Computed values

formula; space group; case; method; result
Zn₂CdS₃; #156; ε_biax = -2.4% in the (0001) plane; PBE0; computed lowest direct band-gap energy E_dir 3.080 eV
HfTaTi2Si4; Pm; -; PET-OMAD-S (machine-learned potential); V/N 15 A^3/atom